{"formula": "hydroxylated monoclinic HfO2(-111), with 2.3 terminal OH and 2.3 bridging OH per nm²", "case": "reaction O-Hf(NEtMe)3* + H2O → O-Hf(NEtMe)2(OH)* + HNEtMe (co-reactant's ligand exchange; following O-H* + Hf(NEtMe)4 → O-Hf(NEtMe)3* + HNEtMe; the grafted Hf is bonded to two O of the surface), 1.31 nm² cell", "xc": "r2SCAN+rVV10", "bond distance of the new Hf-O bond in the product state [Å]": 1.94}